First-principles data

compound  system  functional  result
one scandium atom replacing silicon 4.2 Å into CsCl-type RuSi from the (110) facet terminated by ruthenium and silicon  -  rev-vdW-DF2  Sc z-coordinate relative to the top atoms of the clean slab (positive towards vacuum) -4.18 Å; off-centre displacement of the scandium atom 0.03 Å; Sc–Ru NN distance 2.59 Å; Sc–Si NN distance 2.91 Å; net Bader charge of Sc 1.34 e; largest host-lattice atomic displacement u<sub>max</sub> 0.14 Å
Sc in place of one Si atom 2.6 Å below the Si-terminated MnP-type RhSi(011) surface  axes b < a < c  rev-vdW-DF2  Sc z-coordinate relative to the top atoms of the clean slab (positive towards vacuum) -2.24 Å; off-centre displacement of the scandium atom 0.35 Å; Sc–Rh NN distance 2.48 Å; Sc–Si NN distance 2.89 Å; net Bader charge of Sc 1.46 e; largest host-lattice atomic displacement u<sub>max</sub> 0.53 Å